With hybrid DFT (HSE06), we obtain for Mn6N in P-31m (+0.8% biaxial strain in the (0001) plane) a volume of 10 Å³/atom. Calculations on HfAu4Zn3 in P4/mmm with DFT (r2SCAN) yield a volume of 17 Å³/atom. With hybrid DFT (HSE06), we obtain for NiCo$_{2}$Ru$_{2}$ in P2/m ((001) plane strained biaxially by -3%) (remark: doubtful) a volume of 12 Å³/atom. Calculations on Co$_{3}$BeTa$_{2}$ in R$\bar{3}$m with hybrid DFT (HSE06) yield a volume of 12 Å³/atom. With rVV10, we obtain for MgAt$_{2}$ in P4$_{2}$/nmc a volume of 43 Å³/atom. With PET-OMAD-S (machine-learned potential), we obtain for RuNiAl2 in Fm-3m a volume of 12 Å³/atom. Calculations on 1T-HfSe$_{2}$ (under uniaxial strain of -2.4% in the [11$\bar{2}$0] direction) with DFT (LDA) yield a volume of 23 Å³/atom. Calculations on CsCdTlCl6 in P312 with MS-PBEl yield a volume of 37 Å³/atom. With N12, we obtain for LuInTe2 in R3m a volume of 32 Å³/atom. With DFT-PBEsol, we obtain for Sn$_{2}$GaLiO$_{6}$ in R3 a volume of 11 Å³/atom. Calculations on Ba4Ag3AuAs2P2 in Imm2 with DFT-PBEsol (remark: doubtful: it relaxed to a cell whose proportions differ from the given one's by over 8%) yield a volume of 26 Å³/atom. With PET-MAD-S 1.6 (machine-learned potential), we obtain for Sn5C4Ge in I-4 a volume of 18 Å³/atom.